Simulation summary

r²SCAN+rVV10 shifted to the HSE06 gap gives Bi₂CuF₁₂ (space group P1̄, triclinic) an optical absorption edge at 1 μm⁻¹ (direct transitions only) of 2.87 eV, a computed absorption onset energy minus bandgap of 0.04 eV, an optical absorption edge at 10 μm⁻¹ (direct transitions only) of 2.91 eV, an optical absorption coefficient for vertical transitions at a wavelength of 589 nm of 0.00 per μm and an ideal solar conversion efficiency of a 0.5 micron thick PV cell without phonon-assisted absorption of 6.1 %.
r²SCAN+rVV10 shifted to the HSE06 gap predicts that ZrHSeCl (space group R3m, rhombohedral) has an optical absorption edge at 1 μm⁻¹ (direct transitions only) of 2.84 eV, a computed absorption onset energy minus bandgap of 0.20 eV, an optical absorption edge at 10 μm⁻¹ (direct transitions only) of 2.86 eV, an optical absorption coefficient for vertical transitions at a wavelength of 589 nm of 0.00 per μm and an ideal solar conversion efficiency of a 0.5 micron thick PV cell without phonon-assisted absorption of 6.0 %.
r²SCAN shifted to the HSE06 gap predicts that KNaBi₂Ti₄O₁₂ (space group Amm2, orthorhombic) has an optical absorption edge at 1 μm⁻¹ (direct transitions only) of 4.54 eV, a computed absorption onset energy minus bandgap of 0.56 eV, an optical absorption edge at 10 μm⁻¹ (direct transitions only) of 4.90 eV, an optical absorption coefficient for vertical transitions at a wavelength of 589 nm of 0.00 per μm and an ideal solar conversion efficiency of a 0.5 micron thick PV cell without phonon-assisted absorption of 0.0 %.
r²SCAN+rVV10 shifted to the HSE06 gap gives RbSrBiCl₆ (space group P3̄1c, trigonal) an optical absorption edge at 1 μm⁻¹ (direct transitions only) of 5.36 eV, a computed absorption onset energy minus bandgap of 0.06 eV, an optical absorption edge at 10 μm⁻¹ (direct transitions only) of 5.36 eV, an optical absorption coefficient for vertical transitions at a wavelength of 589 nm of 0.00 per μm and an ideal solar conversion efficiency of a 0.5 micron thick PV cell without phonon-assisted absorption of 0.0 %.